| compound | symmetry | method | result |
|---|---|---|---|
| VSrRbCl6 | P312, no. 149 | r2SCAN with spin–orbit coupling | V orbital moment for magnetization along the c axis -0.021 μ_B; orbital moment μ_L of V with magnetisation parallel to [1 −1 0] -0.037 μ_B |
| Pt2LaCa3 | Pmc2_1, no. 26 | DFT (r2SCAN) | d_NN(Ca–Pt) 2.91 Å; d_NN(La–Pt) 3.01 Å |
| UNiRbTe3 | P2_1/m, no. 11 | r2SCAN+rVV10 | average atomic basin volume of rubidium from Bader analysis 28.6 Å^3; average atomic basin volume of nickel from Bader analysis 15.2 Å^3; average atomic basin volume of uranium from Bader analysis 22.5 Å^3; average atomic basin volume of tellurium from Bader analysis 42.6 Å^3 |
| MoFe3Ba4O12 | P4/mmm, no. 123 | r2SCAN+U | ⟨q_Bader⟩(Ba) 1.59 e; ⟨q_Bader⟩(Fe) 1.92 e; ⟨q_Bader⟩(Mo) 2.87 e; ⟨q_Bader⟩(O) -1.25 e |